Calculated properties

Sn2RuSc (space group Pnma) by DFT-r2SCAN → formation energy ΔEcp relative to the most competing phases 31 meV/atom, Fermi-level density of states 0.63 per eV per atom
Fe2Co3Ca3O12 (space group Ia-3d), double counting: fixed, kelvin: 600 by PBEsol+DMFT at 600 K with a fixed double counting, paramagnetic → largest long-lived local moment along one axis in paramagnetic DMFT 3.08 μB, largest single-axis instantaneous local moment from dynamical mean-field theory 3.33 μB
FeSc3C4 (space group Immm), spin polarisation off by DFT-r2SCAN → calculated bandgap energy 0.0 eV [experiment: FeSc3C4 (Immm): band gap = 0 eV (a metal, no gap)]
TiFe2K2O6 (space group C222_1) by DFT-HSE06 → magnetic moment 0.0 μ_B/atom
Mn3La5N8 (space group Pmmm), transition: Néel by r2SCAN linear response, Monte Carlo → antiferromagnetic ordering temperature T_N from linear-response exchange parameters 363 K
KSiB3 (space group R-3m) by DFT-r2SCAN → magnetic moment 0.0 μ_B/atom
SnAl2ZnO6 (space group P-1) by r2SCAN+rVV10 → density ρ 5.09 g cm⁻³, formation energy ΔEcp relative to the most competing phases 108 meV/atom, E_coh per atom 5.51 eV/atom
LaYO3 (lanthanum yttriate) (space group R-3) by DFT-r2SCAN → atomic volume 16 Å³/atom
MoSi3 (space group P-1) by DFT-r2SCAN → atomic volume 15 Å³/atom
Os9Re9B2 (space group Pmm2) by DFT-r2SCAN → magnetic moment 0.0 μ_B/atom
InLi4O2 (space group P-3m1) by DFT-r2SCAN → density ρ 3.18 g cm⁻³, formation energy ΔEcp relative to the most competing phases 203 meV/atom, E_coh per atom 3.55 eV/atom, Fermi-level density of states 0.10 per eV per atom
CoTe (cobalt monotelluride) (space group P6_3/mmc) by DFT-r2SCAN → atomic volume 19 Å³/atom